{"formula": "Cu₄Pd₄Pt (100)", "sg": "I4/mmm", "case": "8.0-Å-thick slab", "xc": "optPBE-vdW", "near-Fermi-level density of states (DOS, window half-width ≈ 0.2 eV) [states/eV per atom]": 1.123}